Simulation summary

At the PBEsol level, TlZnF₃ (No. 221) shows a Hill shear modulus of 31.70 GPa, a Hill Young's modulus E_H of 84.49 GPa, a stiffness matrix element C11 of 124.0 GPa, a stiffness matrix element C12 of 64.20 GPa and a stiffness matrix element C44 of 32.96 GPa.
According to MACE-MPA-0 (machine-learned potential), AuPt₂Zn (No. 119) has a Hill shear modulus of 35.25 GPa, a Hill Young's modulus E_H of 98.70 GPa, a stiffness matrix element C11 of 186.0 GPa, a stiffness matrix element C12 of 156.7 GPa, a stiffness matrix element C13 of 149.3 GPa and a stiffness matrix element C33 of 202.0 GPa.
According to PET-OMat-S (machine-learned potential), PbGe₇ (No. 25) has a Hill shear modulus of 31.53 GPa, a Hill Young's modulus E_H of 78.05 GPa, a Hill-averaged Poisson ratio of 0.238, a longitudinal acoustic velocity (polycrystalline average) of 4.017 km s⁻¹, a polycrystalline shear wave velocity of 2.356 km s⁻¹ and a θ_D from the mean sound velocity of 262.0 K.
At the PET-OMat-S (machine-learned potential) level, MnNi4Ga3 (R-3m) shows a Hill shear modulus of 36.50 GPa, a Hill Young's modulus E_H of 101.3 GPa, a stiffness matrix element C11 of 242.2 GPa, a stiffness matrix element C12 of 114.8 GPa, a stiffness matrix element C13 of 92.75 GPa and a stiffness matrix element C33 of 261.5 GPa.
At the PET-MAD-S 1.6 (machine-learned potential) level, KMg₄Bi₃ (No. 166) shows a Hill shear modulus of 18.68 GPa, a Hill Young's modulus E_H of 45.86 GPa, a stiffness matrix element C11 of 58.25 GPa, a stiffness matrix element C12 of 21.60 GPa, a stiffness matrix element C13 of 11.80 GPa and a stiffness matrix element C33 of 48.37 GPa.
At the PBEsol level, Sn2Ge4SeTe5 (P3m1) shows a Hill shear modulus of 28.50 GPa, a Hill Young's modulus E_H of 69.98 GPa, a stiffness matrix element C11 of 96.63 GPa, a stiffness matrix element C12 of 19.63 GPa and a stiffness matrix element C13 of 27.44 GPa.
According to PET-OMat-S (machine-learned potential), TaNiAl (No. 74) has a Hill shear modulus of 110.8 GPa, a Hill Young's modulus E_H of 277.0 GPa, a Hill-averaged Poisson ratio of 0.249, a longitudinal acoustic velocity (polycrystalline average) of 5.622 km s⁻¹, a polycrystalline shear wave velocity of 3.249 km s⁻¹ and a θ_D from the mean sound velocity of 445.0 K.
At the MACE-MPA-0 (machine-learned potential) level, Nb3VAu4Al4 (C2/m) shows a Hill shear modulus of 52.29 GPa, a Hill Young's modulus E_H of 140.1 GPa, an ω_max(Γ) of the simulation cell of 271.4 cm^-1, an energy of mixing ΔE_mix (reference states: NbAuAl and VAuAl, both in space group P63/mmc) of -0.224 meV/atom, a Hill-averaged Poisson ratio of 0.339 and a longitudinal acoustic velocity (polycrystalline average) of 4.569 km s⁻¹.
At the MACE-MPA-0 (machine-learned potential) level, ScIrSn (No. 216) shows a Hill shear modulus of 28.76 GPa, a Hill Young's modulus E_H of 78.50 GPa, a stiffness matrix element C11 of 129.8 GPa, a stiffness matrix element C12 of 80.36 GPa, a stiffness matrix element C44 of 31.81 GPa and a Hill-averaged Poisson ratio of 0.365.
At the MACE-MPA-0 (machine-learned potential) level, Nb3RuCN2 (Immm) shows a Hill shear modulus of 110.8 GPa, a Hill Young's modulus E_H of 292.5 GPa, a Hill-averaged Poisson ratio of 0.319, a longitudinal acoustic velocity (polycrystalline average) of 7.025 km s⁻¹, a polycrystalline shear wave velocity of 3.620 km s⁻¹ and a θ_D from the mean sound velocity of 530.5 K.
At the PET-OMAD-S (machine-learned potential) level, RbLaSeTe (R3m) shows a Hill shear modulus of 11.00 GPa, a Hill Young's modulus E_H of 29.19 GPa, a stiffness matrix element C11 of 43.83 GPa, a stiffness matrix element C12 of 22.11 GPa, a stiffness matrix element C13 of 19.78 GPa and a stiffness matrix element C33 of 41.74 GPa.
At the LDA level, BaSb₂Te₄ (No. 166) shows a Hill shear modulus of 24.65 GPa, a Hill Young's modulus E_H of 62.86 GPa, a stiffness matrix element C11 of 75.76 GPa, a stiffness matrix element C12 of 20.74 GPa and a stiffness matrix element C13 of 38.98 GPa.
According to PET-MAD-S 1.6 (machine-learned potential), HfVCSi (No. 31) has a Hill shear modulus of 99.41 GPa, a Hill Young's modulus E_H of 245.6 GPa, a Hill-averaged Poisson ratio of 0.235, a longitudinal acoustic velocity (polycrystalline average) of 5.916 km s⁻¹, a polycrystalline shear wave velocity of 3.481 km s⁻¹ and a θ_D from the mean sound velocity of 480.7 K.
According to MACE-MPA-0 (machine-learned potential), Ca₂RhAgGa (No. 44) has a Hill shear modulus of 23.81 GPa, a Hill Young's modulus E_H of 61.91 GPa, a Hill-averaged Poisson ratio of 0.300, a longitudinal acoustic velocity (polycrystalline average) of 3.965 km s⁻¹, a polycrystalline shear wave velocity of 2.118 km s⁻¹ and a θ_D from the mean sound velocity of 249.2 K.
According to PET-OMat-S (machine-learned potential), ZrGaAl2 (I4/mmm) has a Hill shear modulus of 73.23 GPa, a Hill Young's modulus E_H of 178.1 GPa, a stiffness matrix element C11 of 176.7 GPa, a stiffness matrix element C12 of 94.95 GPa, a stiffness matrix element C13 of 54.05 GPa and a stiffness matrix element C33 of 183.5 GPa.
According to PET-MAD-S 1.6 (machine-learned potential), BaRaPdO₃ (No. 15) has a Hill shear modulus of 43.04 GPa, a Hill Young's modulus E_H of 111.1 GPa, an ω_max(Γ) of the simulation cell of 555.5 cm^-1, a Hill-averaged Poisson ratio of 0.291, a longitudinal acoustic velocity (polycrystalline average) of 4.279 km s⁻¹ and a polycrystalline shear wave velocity of 2.323 km s⁻¹.